Computed values

| compound | space group | case | theory | remark | result |
|---|---|---|---|---|---|
| Bi2O2S | I4/mmm | (100) surface, 7.6 Å film | SCAN | doubtful: it includes the strain energy of another functional's geometry | surface formation energy 0.5 J m-2 |
| Ag3LiCl4 | C2/m | (100)-oriented surface, 12.8 Å film | DFT-PBE | - | IP 6.1 eV |
| NbTa2N3 | P-6 | tungsten replacing tantalum (W_Ta) (3-fold site), 1 in 12 | LAK | - | DOS within ~0.4 eV of E_F 0.132 states/eV per atom |
| AlGaN2 | P3m1 | - | hybrid DFT (HSE06) | - | theoretical maximum gap around the Fermi energy 3.755 eV; theoretical E_gap (HOMO-LUMO) 3.755 eV |
| Hf2ZrW3N6 | P3 | - | DFT-PBE | - | DOS within ~0.4 eV of E_F 0.146 states/eV per atom |
| SnSi2Ge3 | P3m1 | S substituting for Ge (next to 1 Ge and 3 Sn), 1 in 12 | DFT-PBE | - | unit cell dimension a 4.078 Å; lattice constant c 10.22 Å; ⟨d⟩ from the doped site to its 4 NNs 2.655 Å; change in average atomic volume -0.085 % |
| LiNaN2O6 | R-3 | - | MACE-MPA-0+D3(BJ) (machine-learned potential) | - | speed of sound (shear waves, polycrystal) 2.999 km/s; Debye temperature from elastic wave velocities 444.5 K |
| SnGeSe4 | C2/m | - | PBE+D3(BJ) | - | avg. interlayer spacing 5.941 Å |